Computed values

Q: What does r2SCAN meta-GGA give for Mo3C2H (space group P-62m)?
A: The crystal density is 8.42 g/cc, the decomposition energy (negative if stable) is 368 meV per atom, the crystal binding energy relative to isolated atoms is 5.54 eV/atom and the total density of states (TDOS) at E_F is 0.56 per eV per atom.

Task: estimate the r2SCAN meta-GGA result for a (10-13)-oriented surface of V3W2B4C3 (space group P-6m2, No. 187).
Answer: surface energy 3.1 J/m²

Task: estimate the r2SCAN meta-GGA result for SrMo2O5 (space group P3m1, No. 156).
Answer: magnetic moment 0.0 μB per atom

Q: What does r2SCAN meta-GGA give for TaMoMn4 (space group P63mc, No. 186)?
A: The largest local moment is 2.87 μ_B, the net magnetization is 0.00 T and the absolute spin polarisation at the Fermi level is 0.00 %.

Q: What does r2SCAN+rVV10 give for Cu3Ga2P4 (space group P3m1, No. 156)?
A: The enthalpy of formation is -0.3 eV/atom.

Task: estimate the r2SCAN meta-GGA result for In2C (space group I-4m2, No. 119).
Answer: enthalpy of formation 0.8 eV/atom

Task: estimate the r2SCAN+rVV10 result for a (110)-oriented surface of CoS2 (cobalt disulphide) (space group Pa-3, No. 205).
Answer: work function 5.5 eV

Task: estimate the r2SCAN meta-GGA result for a (30-4)-oriented surface of BeInAl2SiN5 (space group P21, No. 4).
Answer: surface energy 1.9 J/m²

Task: estimate the r2SCAN+U result for NiGaO3 (space group R3, No. 146).
Answer: enthalpy of formation -1.5 eV/atom

Q: What does HSE06, with r2SCAN's spin-orbit correction give for Cd3In4Se9 (space group C2, No. 5) (light: sun, lifetime: 1, gap: HSE06, bands: semilocal)?
A: The calculated absorber band gap in the cell is 1.57 eV.

Task: estimate the SCAN result for Cs4SiI3 (space group I-43m, No. 217).
Answer: enthalpy of formation -1.3 eV/atom

Task: estimate the r2SCAN meta-GGA result for CuGaAs2Se2 (space group Cm, No. 8).
Answer: modulus of rigidity 19 GPa and E-modulus 51 GPa